DFT results

compound & theory & interface energy [J/m²] \\
\hline
Hf$_3$Si$_2$/AlGaSb$_2$(001) Schottky junction & r2SCAN & 0.66 \\
LaSi/ZnTe(110) Schottky junction & r2SCAN & -1.07 \\
ZrC/BAs(110) Schottky junction & r2SCAN & 0.07 \\
IrGa on O-terminated diamond(001) & r2SCAN & -1.92 \\
WSi$_2$/Si(110) Schottky junction, with Ca segregated at the interface & r2SCAN & 1.46 \\
Ir$_2$Si/diamond(111) Schottky junction & r2SCAN & 3.26 \\
MoSi$_2$/InP(110) Schottky junction & r2SCAN & 1.72 \\
Ta/BeTe(110) Schottky junction & r2SCAN & 0.61 \\
W$_5$Si$_3$/Si(111) Schottky junction, with Zr segregated at the interface & r2SCAN & 0.86 \\
Gd$_3$Si$_5$/Si(111) Schottky junction, with As segregated at the interface & r2SCAN & 0.15 \\
V$_2$C/Ga$_2$AsP(001) Schottky junction & r2SCAN & 1.30 \\
Ti2Ga3 on Si(001) & r2SCAN & 0.79 \\